w-aluminum nitride, Ge_{Al}-Ge_{Al} associate, charge +1, spin 1/2, about Cs symmetry, nucleus: Al with 4 N at 1.88 to 1.90 Å, 3.16 Å from the atom with the most spin, mean of 2 alike by DD-PBE0 on HSE06 geometries (remark: this charge is never the stable one; the isotropic part lacks core polarization) → ²⁷Al isotropic hyperfine coupling constant 13.7 MHz, ²⁷Al dipolar hyperfine coupling b (A∥ = a_iso + 2b) 0.83 MHz
α-aluminium oxide (space group R-3c), Ni_{Al}, charge -2, spin 1/2, about C1 symmetry, nucleus: Al with 6 O at 1.81 to 2.07 Å, 2.76 Å from the atom with the most spin by DD-PBE0 on HSE06 geometries (remark: the isotropic part lacks core polarization) → ²⁷Al isotropic hyperfine coupling constant -1.69 MHz, ²⁷Al dipolar hyperfine coupling b (A∥ = a_iso + 2b) 0.94 MHz